DFT results

crystal, space group, case, functional, remark, result
Rb2MgCdF6, Fm-3m, "Hg_Cd center, 1 in 4", HSE06, -, computed largest gap near E_F 5.951 eV; computed energy of the lowest unoccupied state relative to the highest occupied state 5.951 eV
Cd4Al6O12S, I-43m, "neutral V_Al center, 46-atom cell, from the pure elements", r2SCAN+D4, -, defect formation energy 14.0 eV
Sr4CaCdAl14, I-42m, -, SevenNet-0 (machine-learned potential), -, "VRH shear modulus G 14.81 GPa; Hill-averaged Young's modulus 40.10 GPa; highest Γ-point phonon frequency of the simulation cell 315.4 cm-1; energy of mixing ΔE_mix (reference states: Sr2CaAl7 and Sr2CdAl7, both in space group P-4m2) 0.053 meV/atom; VRH Poisson's ratio 0.354; longitudinal sound speed in the polycrystalline material 4.617 km s⁻¹"
spinel FeV2O4, -, "Cd_V center, 1 in 8", HSE06, doubtful: it includes the strain energy of another functional's geometry, substitution energy 4.5 eV
Sc3ZnAl2, P4/mmm, "(110)-oriented surface, 9.3 Å film", r2SCAN, -, electronic density of states near the Fermi level (within about 0.2 eV) 0.621 states/eV per atom
chalcopyrite copper aluminum ditelluride, -, "Ta_Al center, 1 in 8", r2SCAN, -, lattice parameter a 6.053 Å; c 12.05 Å; average bond length at the dopant site (4 nearest neighbors) 2.714 Å; relative variation of the volume per atom 0.753 %
Hf3VAl2C2, P3m1, "(11-20) surface, 6.3 Å film", HSE06, -, work function Φ 3.2 eV
AuAg2S2, I4/mmm, "(101) surface, 3.6 Å film", PBEsol, -, surface formation energy 0.4 J/m^2
PtPd, P-6m2, "(11-20) surface, 4.1 Å film", HLE17, doubtful, electronic density of states near the Fermi level (within about 0.2 eV) 2.222 states/eV per atom
BaInAlTe4, P4/nbm, "(100)-oriented surface, 12.8 Å film", r2SCAN, -, electron affinity (EA) 4.1 eV
HfZrCoSi2, I-4m2, -, PET-OMat-S (machine-learned potential), -, VRH shear modulus G 49.91 GPa; Hill-averaged Young's modulus 134.5 GPa; c11 195.7 GPa; c12 130.1 GPa; c13 102.6 GPa; c33 261.9 GPa
Ni2Ag2In5Bi, P3m1, "(11-20) surface, 9.0 Å film", LDA, doubtful: it includes the strain energy of another functional's geometry, surface formation energy 0.7 J/m^2
La6UO12, R-3, -, DD-RSH-CAM, -, computed largest gap near E_F 5.171 eV; computed energy of the lowest unoccupied state relative to the highest occupied state 5.171 eV
Al3BP3As, Pmm2, "(100) surface, 9.2 Å film", LDA, -, electron affinity (EA) 5.2 eV
Y3Cu2Al, P4/mmm, "(110)-oriented surface, 7.3 Å film", r2SCAN, -, mean nearest-neighbour distance 2.933 Å; separation of the film's two opposite outermost atomic planes 5.039 Å; minimum interatomic distance 2.766 Å
LaPdNi3B, P6/mmm, "neutral V_La center (6-fold site), 36-atom cell, from the pure elements", PBEsol, -, defect formation energy 3.9 eV
Rh4Co, R-3m, -, r2SCAN, doubtful, ΔH_f 0.0 eV per atom
Rb2CoS2, Ibam, "Sr_Rb center, 1 in 12", LDA, not the ground state, total magnetization of the cell 17 Bohr magnetons; highest spin magnetic moment among all atomic sites 2.250 Bohr magnetons
ordered ZrSe0.5S0.5, Imma, -, PBEsol, -, ΔH_f -1.4 eV per atom
SrCa3Ge2, Pmc21, -, PBEsol, -, ΔH_f -0.6 eV per atom
PdAu2Sn2Sb2, C2/m, "(010)-oriented surface, 10.6 Å film", r2SCAN+SOC, -, electronic density of states near the Fermi level (within about 0.2 eV) 0.425 states/eV per atom
Co3NiSi8, C2/m, -, PBEsol, -, lattice parameter a 6.513 Å; unit-cell edge length b 3.760 Å; c 12.51 Å
Mn2ZrGe2, I4/mmm, "(100) surface, 5.6 Å film", r2SCAN+rVV10, -, spin polarization around the Fermi energy -16.58 %; highest spin magnetic moment among all atomic sites 3.988 Bohr magnetons
Au3GaSn, P21/m, -, PET-MAD-S 1.6 (machine-learned potential), doubtful: it relaxed to a cell whose proportions differ from the given one's by over 8%, ΔH_f -0.1 eV per atom